Simulation summary

clean Si0.75Ge0.25(001)-2×1, band of the scissor of SiH2 bonded to two Si (mixed with the scissor of SiH2 bonded to Si; one mode per cell) at the reacting site after the step Si2H6(g) → Si2H5* + H* (at the two atoms of one dimer (bare Si and bare Si)), 2.4 nm² cell; DFT-PBEsol (remark: not checked against measurements; the product may have lower forms; rough, from few k-points); IR band intensity per simulation cell (sum over both field directions parallel to the surface): 94 km/mol
oxidative attack of H₂O₂ on the Si–Si bond of the SiGeSn model cluster Si(SiH₃)(SnH₃)(OH)-SiH₃ in aqueous solution, 3 further explicit waters, etchant at 1 mol/L, one-step oxidation; ωB97M-V/SMD//B3LYP-D4 (remark: this method missed its lab check; probably too high, as this functional overestimates saddles with a long O-O bond); electronic energy of the transition state relative to the separated reactants (2 Si-O bonds form, Si-Si breaks, O-O breaks and 4 H transfers): 74.5 kJ/mol
gaseous AlF3(CO), name: carbonyltrifluoroaluminium; r2SCAN-D4//ωB97X-D3(BJ) (remark: not checked against measurements; DFT may falsely share the charge between the ion's pieces); AIE (cation is a loosely bound fragment complex): 12.49 eV
3C-SiC (F-43m), Be on Si's site, in its lowest form at each charge; hybrid DFT (HSE06) (remark: the spin is unsure; not checked against measurements); CTL (0/-1) referenced to the valence band edge, cell volume changed hydrostatically by -1.5%: 0.455 eV; CTL (0/-1) referenced to the valence band edge, cell volume changed hydrostatically by +1.5%: 0.450 eV; thermodynamic transition level 0/-1 above the valence band edge for -2% biaxial strain on (001), in the most stable defect orientation: 0.430 eV; thermodynamic transition level 0/-1 above the valence band edge for +2% biaxial strain on (001), in the most stable defect orientation: 0.349 eV; ε(0/-1) − E_VBM for the lowest-energy orientation under [110] uniaxial stress at -1% strain: 0.388 eV; ε(0/-1) − E_VBM for the lowest-energy orientation under [110] uniaxial stress at +1% strain: 0.436 eV
antipolar orthorhombic (Pbca) Hf0.5Zr0.5O2 with Ca on 3.12% of the cation sites and compensating vacancies on 1.56% of the O sites, clamped to the polar phase's (111) plane at +2% biaxial strain, in its own lowest orientation, one quasi-random Zr16Hf15CaO63 cell; DFT-PBEsol (remark: not checked against measurements); energy relative to the polar o-phase (Pca2_1) film: -2.3 meV per formula unit
α-cristobalite SiO₂(101) surface with 4.9 single silanol groups per nm², gain peak (mostly the antisymmetric N-H stretch of NH2 bonded to Hf and N) in the infrared difference spectrum (after less before, reacting groups only, field normal to the surface, 20 cm-1 line width) of the step O-HfCl3* + N2H4 → O-HfCl2(NHNH2)* + HCl (earlier: HfCl4 binds at O-H and loses Cl as HCl), 1.6 nm² cell; r2SCAN+rVV10 (remark: such values missed their lab check in r2SCAN+rVV10; the product may have lower forms); ω_harm: 3525 1/cm
amorphous In-Ga oxide (In:Ga = 3:1), In atom (bonded to 5 O at 2.04 to 2.25 Å) (the higher in coupling of 2 such), defect-free, quenched sample 1; HSE06 on r2SCAN geometries (remark: such values missed their lab check, which had only other elements; a learned potential made the glass); C_Q(¹¹⁵In): 251 MHz
CH₃CHC* → CH₂CHC* + H* on the Ni/Si-terminated NiSi(010) surface (lattice parameters b < a < c); r2SCAN+rVV10//rev-vdW-DF2 (remark: not checked against measurements); reaction energy relative to isolated adsorbed species, without coadsorbate interactions: -0.41 eV